Q: What does DFT-PBEsol give for orthorhombic ReAl$_{5}$ in Amm2, orthorhombic?
A: The mean density of states in a window of roughly ±0.4 eV centred on E$_{F}$ is 0.219 states/eV per atom and the ω$_{max}$(Γ) of the simulation cell is 432.0 cm^-1.

Q: What does BEEF-vdW give for orthorhombic Sc$_{2}$ZrPt$_{3}$ in Immm, orthorhombic?
A: The mean density of states in a window of roughly ±0.4 eV centred on E$_{F}$ is 0.552 states/eV per atom.

Q: What does TASK give for monoclinic Cu$_{2}$PbSTeSe in P2$_{1}$, monoclinic?
A: The mean density of states in a window of roughly ±0.4 eV centred on E$_{F}$ is 0.671 states/eV per atom.

Task: estimate the OFR2 result for tetragonal NiAuIn$_{4}$ in P4/mmm, tetragonal (remark: doubtful).
Answer: mean density of states in a window of roughly ±0.4 eV centred on E$_{F}$ 0.403 states/eV per atom

Q: What does PBEsol+SOC give for orthorhombic Sr$_{2}$Fe$_{2}$MnCoSi$_{4}$ in C222, orthorhombic?
A: The mean density of states in a window of roughly ±0.4 eV centred on E$_{F}$ is 0.830 states/eV per atom, the max. atomic spin moment m$_{s}$ is 1.593 μ_B and the magnitude of the largest atomic orbital magnetic moment is 0.014 μ_B.

Q: What does optB86b-vdW give for Hf2TiRu3Fe3Sn3 in Imm2?
A: The mean density of states in a window of roughly ±0.4 eV centred on E$_{F}$ is 0.386 states/eV per atom.

Task: estimate the DFT-PBEsol result for tetragonal ordered Co$_{4}$Si$_{0.5}$Ge$_{0.5}$ in P4/m, tetragonal.
Answer: mean density of states in a window of roughly ±0.4 eV centred on E$_{F}$ 1.266 states/eV per atom, DOS spin polarization near E$_{F}$ -39.65 %, modulus of rigidity (Hill average) 80.96 GPa, Hill Young's modulus E$_{H}$ 217.2 GPa, ω$_{max}$(Γ) of the simulation cell 322.1 cm^-1 and max. atomic spin moment m$_{s}$ 1.174 μ_B

Task: estimate the r2SCAN+rVV10 result for triclinic AgAuSn$_{4}$Bi$_{6}$ in P1, triclinic.
Answer: mean density of states in a window of roughly ±0.4 eV centred on E$_{F}$ 0.200 states/eV per atom and alloy formation enthalpy from the Cc parent compounds AgSn$_{2}$Bi$_{3}$ and AuSn$_{2}$Bi$_{3}$ 0.214 meV/atom

Q: What does BEEF-vdW give for monoclinic Sc$_{6}$AsPS$_{4}$ in C2/m, monoclinic?
A: The mean density of states in a window of roughly ±0.4 eV centred on E$_{F}$ is 0.483 states/eV per atom and the alloy formation enthalpy from the P$\bar{3}$m1 parent compounds Sc$_{3}$AsS$_{2}$ and Sc$_{3}$PS$_{2}$ is 1.428 meV/atom.

Task: estimate the DFT-PBEsol result for tetragonal Li$_{2}$AgCu$_{2}$ in I4/mmm, tetragonal.
Answer: mean density of states in a window of roughly ±0.4 eV centred on E$_{F}$ 0.289 states/eV per atom and ω$_{max}$(Γ) of the simulation cell 418.2 cm^-1

Task: estimate the DFT-r2SCAN result for Mg3Sr3As4P2 in P-62m (remark: doubtful).
Answer: mean density of states in a window of roughly ±0.4 eV centred on E$_{F}$ 0.153 states/eV per atom

Q: What does DFT-HSE06 give for BaAlSb2O8 in P-3m1?
A: The mean density of states in a window of roughly ±0.4 eV centred on E$_{F}$ is 0.603 states/eV per atom.